First-principles data

We ran r2SCAN on LaMg$_2$Ni$_3$ (P6/mmm, no. 191) and found that its Fermi-level density of states is 0.40 per eV per atom. When Fr$_2$RbPbF$_6$ (Fm-3m, no. 225) is calculated with HSE06, the calculated energy gap is 1.43 eV. We ran r2SCAN on BaZn4Ge3 (P4/mmm) and found that its unscreened Drude plasma energy is 3.29 eV, its minimum unscreened plasma energy over polarizations is 3.09 eV, its lowest plasmon frequency is 12.92 eV, its solar energy absorption of an opaque layer is 44 %, its luminous transmittance T$_{lum}$ for a 10 nm thin film is 20 % and its hyperbolic bandwidth is 0.00 eV. We ran r2SCAN on CuAuO$_2$ (I4$_1$22, no. 98) and found that its mean Bader basin volume V$_{Bader}$ of Cu is 11.1 Å³, its mean Bader basin volume V$_{Bader}$ of Au is 18.6 Å³ and its mean Bader basin volume V$_{Bader}$ of O is 10.7 Å³.